SnSi2 [Cm] | GGA-PBEsol | unit-cell parameter a: 7.099 Å | unit-cell parameter b: 12.30 Å | lattice constant c: 7.108 Å | ρ: 3.969 g/cm3 | average nearest-neighbour interatomic distance: 2.426 Å | interaxial angle β in the conventional cell: 109.4 deg
ordered In0.5Ga0.5P [Cm] | r²SCAN | unit-cell parameter a: 13.50 Å | unit-cell parameter b: 3.987 Å | lattice constant c: 11.44 Å | ρ: 4.439 g/cm3 | average nearest-neighbour interatomic distance: 2.339 Å | interaxial angle β in the conventional cell: 116.0 deg
Ga2GeSiO7 [Cm], (010) slab, 4.1 Å film | r2SCAN+D3(BJ) | conduction band minimum below the vacuum level: 4.96 eV
rutile MnF2 [P42/mnm], (001) surface, 8.3 Å film | GGA-PBEsol (remark: not the ground state) | ionization energy: 4.24 eV
ordered Si0.5Ge1.5N2O [P1] | SevenNet-0+D3(BJ) (machine-learned potential) | bulk modulus B0: 77 GPa
Nb2WCN2 [Amm2], (010) surface, 5.9 Å film | GGA-PBEsol | work function Φ: 4.22 eV
ordered W0.5Mo0.5SeTe [P-6m2], bismuth-for-tellurium substitution, under +1.2% of biaxial strain in the (0001) plane, 12.5% Bi | PBE+D3(BJ) (remark: doubtful: the moment doesn't fit the electron count, so bands are partly filled on this k-mesh) | total magnetization of the cell: 0.739 μ_B | largest single-site spin moment (m_max): 0.096 μ_B
α-PbO2-type tin dioxide [Pbcn], neutral missing tin atom, 48-atom cell | BLYP | total magnetization of the cell: 4 μ_B | largest single-site spin moment (m_max): 0.719 μ_B